DFT results

Calculations on InSb3S6 in No. 160 with PBE+D3(BJ) yield a ΔEf of -0.42 eV per atom.